Calculated properties

Q: What does optB88-vdW//r2SCAN+rVV10 give for the reaction Hf(MeCp)2Me2 → C14H19Hf* + H* (by C-H scission; Hf(MeCp)2Me2 = dimethylbis(methylcyclopentadienyl)hafnium) at a full inhibitor layer of bis(dimethylamino)dimethylsilane (bound by SiMe2(NMe2)2 → SiC4H12N* + C2H6N*; 1.3 per nm²) on bare tungsten(110) (1.48 nm² periodic slab model) (remark: not checked against measurements; the inhibitors move aside, over an unknown barrier)?
A: The energy of the transition state with respect to the separated reactants is 0.88 eV, the activation barrier relative to the adsorbed state is 1.71 eV, the change in transition-state energy due to the inhibitor (inhibited − uninhibited, most favorable site on each) is 2.54 eV and the ΔEr for forming the adsorbed products from the non-interacting reactants is 0.17 eV.

Task: estimate the ωB97M-V//r2SCAN+rVV10 result for the reaction [C4H9S]* + GaMe3 → Me* + [C4H9S]GaMe2 (GaMe3 = trimethylgallium) at a full inhibitor layer of butanethiol (bound by BuSH + OH* → C4H9S* + H2O; 3.3 per nm²) on a-HfO2 (6.7 OH/nm²) (1.19 nm² periodic slab model) (remark: not checked against measurements; from a constrained structure, not a true saddle; one patch of a glass that a learned potential made; the products lie above the transition state).
Answer: energy of the transition state with respect to the separated reactants 0.12 eV

Q: What does r2SCAN+rVV10 give for the reaction Ru(tmm)(CO)3 → Ru(tmm)(CO)2* + CO* (Ru(tmm)(CO)3 = tricarbonyl(trimethylenemethane)ruthenium) at a full inhibitor layer of (dimethylamino)dimethyl(octyl)silane (bound by SiMe2(nOct)(NMe2) → SiC12H28N* + ½ H2; 1.3 per nm²), less one molecule per cell, on bare Cu(111) (1.48 nm² cell) (remark: not checked against measurements)?
A: The energy of the transition state with respect to the separated reactants is -0.87 eV, the activation barrier relative to the adsorbed state is 0.37 eV, the change in transition-state energy due to the inhibitor (inhibited − uninhibited, most favorable site on each) is -0.25 eV and the ΔEr for forming the adsorbed products from the non-interacting reactants is -1.62 eV.

Task: estimate the HSE06-D3(BJ)//r2SCAN+rVV10 result for the reaction HfCp(NMe2)3 → Hf(C5H5)(NMe2)2* + NMe2* (HfCp(NMe2)3 = (cyclopentadienyl)tris(dimethylamido)hafnium) on hydroxylated wurtzite ZnO(0001) (5.6 bridging OH/nm²) (1.08 nm² periodic slab model) (remark: r2SCAN+rVV10 missed its lab check on barriers; the polar slab has an unscreened field; the saddle may be that of another motion).
Answer: energy of the transition state with respect to the separated reactants -1.61 eV

Task: estimate the optB88-vdW//r2SCAN+rVV10 result for the reaction MoOCl4* + H2 → MoHOCl3* + HCl on amorphous MoO3 with 4.1 OH per nm² (a model of molybdenum's native oxide), carrying the product of O-H* + MoCl5 → O-MoCl4* + HCl (with that O pulled off the surface) (1.46 nm² periodic slab model) (remark: not checked against measurements; an approximate top, which may be no true saddle; one patch of a glass that a learned potential made; the precursor's own reaction is doubtful).
Answer: energy of the transition state with respect to the separated reactants 1.31 eV

Q: What does r2SCAN+rVV10 give for the reaction Ge-H* + RuO4 → Ge-(RuO4·H)* on Si0.5Ge0.5(100)-2×1 surface with one hydrogen atom bonded to each end of every dimer (1.22 nm² periodic slab model) (remark: this method missed its lab check on barriers; one random arrangement of the alloy)?
A: The energy of the transition state with respect to the separated reactants is -0.34 eV.

Q: What does optB88-vdW//r2SCAN+rVV10 give for the reaction Ru(PhEt)(Et-chd) → Ru(PhEt)* + Et-chd (Ru(PhEt)(Et-chd) = (1-ethyl-1,4-cyclohexadiene)(ethylbenzene)ruthenium) on Si3N4 (amorphous, 4.3 F and 4.3 NH per nm² of surface) (1.16 nm² periodic slab model) (remark: r2SCAN+rVV10 missed its lab check on barriers; a higher saddle may lie on the way; a lower path may exist; an approximate top, which may be no true saddle; its edge-sharing tetrahedra may be unusually reactive; one patch of a glass that a learned potential made; the slab has a lower form)?
A: The energy of the transition state with respect to the separated reactants is 0.73 eV.

Q: What does rev-vdW-DF2//r2SCAN+rVV10 give for the reaction GaCl3 → GaCl2* + Cl* at a full inhibitor layer of aniline (bound by aniline + OH* → C6H6N* + H2O; 4.5 per nm²) on a-Al2O3 (7.2 OH/nm²) (1.11 nm² periodic slab model) (remark: not checked against measurements; one patch of a glass that a learned potential made; the slab has a lower form)?
A: The energy of the transition state with respect to the separated reactants is 0.63 eV, the activation barrier relative to the adsorbed state is 1.12 eV and the change in transition-state energy due to the inhibitor (inhibited − uninhibited, most favorable site on each) is 2.11 eV.

Q: What does rev-vdW-DF2//r2SCAN+rVV10 give for the reaction Zr(NMe2)4 → Zr(NMe2)4* (between the inhibitors; Zr(NMe2)4 = tetrakis(dimethylamido)zirconium) at a full inhibitor layer of butanethiol (bound by BuSH + OH* → C4H9S* + H2O; 3.0 per nm²), less one molecule per cell, on hydroxylated m-ZrO2(-111) surface (4.5 bridging OH/nm²) (1.33 nm² periodic slab model) (remark: not checked against measurements; a lower path may exist; the top may be a constrained point on the way into the layer)?
A: The energy of the transition state with respect to the separated reactants is -0.56 eV and the activation barrier relative to the adsorbed state is 0.60 eV.

Q: What does rev-vdW-DF2//r2SCAN+rVV10 give for the reaction [C4H9S]* + Ta(NtBu)(NMe2)3 → NMe2* + [C4H9S]Ta(NtBu)(NMe2)2 (Ta(NtBu)(NMe2)3 = (tert-butylimido)tris(dimethylamido)tantalum) at a full inhibitor layer of butanethiol (bound by BuSH → C4H9S* + ½ H2; 5.7 per nm²) on bare ruthenium(0001) (1.57 nm² periodic slab model) (remark: not checked against measurements; a surface atom is drawn up, over an unknown barrier; from a constrained structure, not a true saddle)?
A: The energy of the transition state with respect to the separated reactants is 8.62 eV and the activation barrier relative to the adsorbed state is 9.27 eV.

Task: estimate the rev-vdW-DF2//r2SCAN+rVV10 result for the reaction [C6H5N]H* + Mn(iPr-amd)2 → [C6H5N]Mn(iPr-amd)* + HiPr-amd (Mn(iPr-amd)2 = bis(N,N'-diisopropylacetamidinato)manganese) at a full inhibitor layer of aniline (bound by aniline → C6H6N* + ½ H2; 4.5 per nm²), less one molecule per cell, on clean TiN(100) (1.78 nm² periodic slab model) (remark: not checked against measurements; a higher saddle may lie on the way; an unconfirmed saddle).
Answer: energy of the transition state with respect to the separated reactants 2.34 eV and activation barrier relative to the adsorbed state 3.12 eV

Q: What does rev-vdW-DF2//r2SCAN+rVV10 give for the reaction O-[C3H9Si]* + LaCp3 → O-La(C5H5)2* + [C3H9Si]C5H5 (LaCp3 = tris(cyclopentadienyl)lanthanum) at a full inhibitor layer of (dimethylamino)trimethylsilane (bound by SiMe3(NMe2) + H* → SiC3H9* + C2H7N; 2.8 per nm²) on a-SiO2 (4.1 OH/nm²) (1.45 nm² periodic slab model) (remark: not checked against measurements; a higher saddle may lie on the way; from a constrained structure, not a true saddle; one patch of a glass that a learned potential made; the slab has a lower form; the true top may be higher)?
A: The energy of the transition state with respect to the separated reactants is 1.79 eV.

Task: estimate the optB88-vdW//r2SCAN+rVV10 result for the reaction MoO2Cl2 → MoO2Cl* + Cl* at a full inhibitor layer of aniline (bound by aniline → C6H6N* + ½ H2; 3.9 per nm²) on Mo(110) + (2×1)-O(3-fold hollow) at θ = 1/2 (1.82 nm² periodic slab model) (remark: not checked against measurements; the inhibitors move aside, over an unknown barrier; the top may be a constrained point on the way into the layer).
Answer: energy of the transition state with respect to the separated reactants 0.14 eV and change in transition-state energy due to the inhibitor (inhibited − uninhibited, most favorable site on each) 1.88 eV

Q: What does rev-vdW-DF2//r2SCAN+rVV10 give for the reaction [C5H7O2]* + MoO2Cl2 → Cl* + [C5H7O2]MoO2Cl* at a full inhibitor layer of acetylacetone (enol) (bound by Hacac + OH* → C5H7O2* + H2O; 2.8 per nm²), less one molecule per cell, on wurtzite CoO(0001) with 5.7 bridging OH per nm² (a model of cobalt's native oxide) (1.40 nm² cell) (remark: not checked against measurements; this method nearly closes the oxide's gap)?
A: The energy of the transition state with respect to the separated reactants is -1.34 eV and the ΔEr for forming the adsorbed products from the non-interacting reactants is -1.83 eV.

Task: estimate the optB88-vdW//r2SCAN+rVV10 result for the reaction [C5H5N]* + Ru(tmm)(CO)3 → [C5H5N]Ru(tmm)(CO)2* + CO (Ru(tmm)(CO)3 = tricarbonyl(trimethylenemethane)ruthenium) at a full inhibitor layer of pyridine (bound by pyridine → pyridine*; 1.9 per nm²) on Ru(0001) surface covered by disordered RuO2 with 3.8 OH/nm² (Ru native-oxide model) (1.57 nm² periodic slab model) (remark: not checked against measurements; from a constrained structure, not a true saddle; its electronic state is in doubt; one patch of a glass that a learned potential made; other bonds change too; the reference layer relaxed to a lower form; the true top may be higher).
Answer: energy of the transition state with respect to the separated reactants 1.61 eV and activation barrier relative to the adsorbed state 2.81 eV

Task: estimate the rev-vdW-DF2//r2SCAN+rVV10 result for the reaction [C4H9S]* + MoCl5 → Cl* + [C4H9S]MoCl4 at a full inhibitor layer of butanethiol (bound by BuSH → C4H9S* + ½ H2; 5.4 per nm²), less one molecule per cell, on bare platinum(111) (1.67 nm² periodic slab model) (remark: not checked against measurements; a lower path may exist; from a constrained structure, not a true saddle; the products lie above the transition state; the top may be a constrained point on the way into the layer).
Answer: energy of the transition state with respect to the separated reactants -0.87 eV

Q: What does optB88-vdW//r2SCAN+rVV10 give for the reaction [C4H9S]* + Hf(NMe2)4 → NMe2* + [C4H9S]Hf(NMe2)3 (Hf(NMe2)4 = tetrakis(dimethylamido)hafnium) at a full inhibitor layer of butanethiol (bound by BuSH → C4H9S* + H*; 4.4 per nm²) on adsorbate-free (010) face of NiSi (Miller indices referred to the Pnma cell with b shortest) (1.13 nm² periodic slab model) (remark: not checked against measurements; from a constrained structure, not a true saddle; the slab has a lower form)?
A: The energy of the transition state with respect to the separated reactants is 3.31 eV.

Task: estimate the rev-vdW-DF2//r2SCAN+rVV10 result for the reaction Ru(dmbd)(CO)3 → C9H9O3Ru* + H* (by C-H scission, with the H going to the surface's N; Ru(dmbd)(CO)3 = tricarbonyl(2,3-dimethylbutadiene)ruthenium) on bare TaN(100), cubic phase, distorted (1.54 nm² periodic slab model) (remark: r2SCAN+rVV10 missed its lab check on barriers; a structure isn't fully relaxed; its electronic state is in doubt; the ideal slab's distortion is peculiar to this cell).
Answer: energy of the transition state with respect to the separated reactants -1.08 eV

Task: estimate the HSE06-D3(BJ)//r2SCAN+rVV10 result for the reaction RuO4 → RuO3* + O* (opening one of the surface's Si-Si bonds, with one of its O inserted into a bond of the surface) on silicon (100) surface, 2×1 dimer reconstruction, with one chlorine atom on each dimer atom (1.18 nm² periodic slab model) (remark: r2SCAN+rVV10 missed its lab check on barriers; a higher saddle may lie on the way; a structure isn't fully relaxed).
Answer: energy of the transition state with respect to the separated reactants -4.78 eV